Computed values

Formula; Symmetry; System; Theory; Remark; Result
wurtzite ZnO; -; silver–vacancy complex (Ag_Zn–V_Zn), charge -2, spin 1/2, about Cs symmetry, nucleus: Zn with 4 O at 1.89 to 2.00 Å, 2.96 Å from the atom with the most spin, mean of 2 alike; PBEsol on HSE06 geometries; -; "quadrupole coupling eQVzz/h of ⁶⁷Zn -15.4 MHz; net spin on the atom (in its Voronoi cell) 0.006 electrons"
splitting of surface-bound HI into hydrogen and iodine adatoms on the (110) face of molybdenum already carrying 2.7 CH2CHCH2 per square nanometer; -; in-plane cell area 1.12 nm²; r2SCAN+rVV10//rev-vdW-DF2; not checked against measurements; reaction energy (each species adsorbed separately) -2.67 eV
IrAl; Pm-3m; Ag on Ir's site; r2SCAN; -; "Bader charge of Ag -0.98 e; magnetic moment of Ag 0 μB; relaxation volume 4.1 Å³; shortest Ag-Al distance 2.60 Å; shortest Ag-Ir distance 3.02 Å"
β-Ga2O3; C2/m; magnesium–sulfur complex (Mg_Ga–S_O), charge 0, spin 1/2, on the O site with 3 Ga at a mean 1.91 Å and the Ga site with 6 O at a mean 2.00 Å, about C1 symmetry, nucleus: Ga with 5 O at 1.93 to 2.08 Å and 1 S at 2.33 Å, 2.33 Å from the atom with the most spin; PBEsol on HSE06 geometries; this charge is never the stable one; "quadrupole coupling eQVzz/h of ⁶⁹Ga -6.03 MHz; net spin on the atom (in its Voronoi cell) -0.001 electrons"
cubic BAs; F-43m; interstitial Co, charge +1, 2 unpaired electrons, no free-carrier scattering, 1e20 defects/cm³; HSE06 (partly with r2SCAN force constants) + T-matrix and Boltzmann transport; "the same calculation in r2SCAN missed its lab check on dopants that give free carriers; leaves out scattering by the defect's spin or reorientation; from a small supercell, whose images affect the defect strongly"; "mean phonon-defect scattering rate from the force-constant change alone (1.5 THz) 0.068 ns⁻¹; mean phonon-defect scattering rate from the force-constant change alone (2 THz) 0.23 ns⁻¹; mean phonon-defect scattering rate from the force-constant change alone (3 THz) 1.6 ns⁻¹; mean phonon-defect scattering rate from the force-constant change alone (4 THz) 12 ns⁻¹; mean phonon-defect scattering rate from the force-constant change alone (6 THz) 70 ns⁻¹; mean phonon-defect scattering rate from the force-constant change alone (8 THz) 71 ns⁻¹"
ordered Hf0.5Zr0.5O2; Pc; hafnium-site platinum, polar orthorhombic phase, Hf and Zr in alternate (001) planes, charge +1, spin 1/2, about C1 symmetry, nucleus: Zr with 7 O at 2.01 to 2.38 Å, 2.38 Å from the atom with the most spin; PBEsol on HSE06 geometries; "hardly checked against measurements for such a metal; the isotropic part is numerically unsure by about 3 MHz; the isotropic part lacks core polarization"; isotropic ⁹¹Zr hyperfine coupling a 4.34 MHz
GaAlSb2; P-4m2; H on Sb's site, an ordered alloy; DD-RSH-CAM; a charge may not be stable; highest stable charge 2 e
reconstructed bare monoclinic HfO2(001) with O then replaced by 2 Cl at 5.7 per nm²; -; recoil ejection of HfCl4 from the surface, 3.703 eV recoil along the outward surface normal applied to HfCl4 as a unit, bridging ligands included, 1 Hf-O and 2 Cl-Hf surface bonds, Hf 1.98 Å beneath the topmost atom, 1.06 nm² supercell, T = 0 K, single MD trajectory; r2SCAN molecular dynamics; may be off, as the trajectory didn't conserve energy well; "rise of the HfCl4 (at 38.04 fs) 0.53 Å; rise of the HfCl4 (at 83.04 fs) 1.01 Å; rise of the HfCl4 (at 152.04 fs) 1.51 Å; rise of the HfCl4 (at 233.04 fs) 2.01 Å; rise of the HfCl4 (at 320.03 fs) 2.51 Å; rise of the HfCl4 (at 407.03 fs) 3.01 Å"
amorphous InGaZnO4 surface carrying 6.9 × 10¹⁴ OH/cm²; -; band of the Al-Cl stretch of Cl bonded to Al (one mode per cell) at the reacting site before the step O-H* + O-AlCl2* → (O)2AlCl* + HCl (earlier: AlCl3 monomer binds at O-H and loses Cl as HCl), in-plane cell area of 1.2 nm²; r2SCAN+rVV10; "one small patch, and a learned potential made the glass; other bonds also changed, which the equation doesn't show"; "mean length of the stretching bonds 2.097 Å; Cartesian force constant between the bond's two atoms (along the bond) 14.0 eV/Å²; share of the named motion in the band 68 %"
Co solute at the fcc Cu Σ3 (112)[1-10] STGB; -; Cu-site substitution, solute areal density 1.6 nm⁻²; LDA + Landauer transport; "the same calculation in r2SCAN missed its lab check on pure metals' clean boundaries; the solute hardly binds there; the solute's site lies off the boundary plane; the functionals differ widely on the added resistance; what a magnetic solute adds depends strongly on the functional; may not be converged"; "specific resistance of one spin channel alone (spin up) 0.236 fΩ m²; specific resistance of one spin channel alone (spin down) 0.711 fΩ m²"
Si(100)-(2×1), with one Cl on each dimer atom; -; one impact of a neutral 25 eV Ne atom, incident along the normal, on a line that passes 1.91 Å from Si 1.2 Å below the top and 0.14 Å from Si 2.5 Å below the top, slab at 0 K; r2SCAN molecular dynamics; "not checked against measurements; the slab is thin for this impact; one trajectory, not a mean"; "kinetic energy of the reflected Ne 0.19 eV; share of its energy that the reflected Ne keeps 0.8 %; exit angle of the reflected Ne (from the normal) 9 degrees; scattering angle of the reflected Ne (from its incident direction) 171 degrees"
bare C54-TiSi2(001); -; "C atom (bonded to 3 H and Zn, and to Ti of the surface; one of 2 alike) of intact adsorbed ZnMe2, coverage 0.64 per nm²"; r2SCAN on r2SCAN+rVV10 geometries; "the thin slab distorts; the surface is metastable, as it has a lower form"; "Bader charge of C (ground state) -0.44 e; Bader charge of C (with the core hole, counting its charge) -1.21 e; adsorbate's gain of Bader electrons with the core hole (which overstates the charge transfer) 0.49"